Computed values

cubic W (space group #229), Zn randomly substituted for W, concentration of 3.0 per 100 host sites; PBEsol; typical Zn–Zn nearest-neighbor distance 5.34 Å; typical shortest Zn–W distance for each Zn atom 2.73 Å; typical W–W nearest-neighbor distance 2.70 Å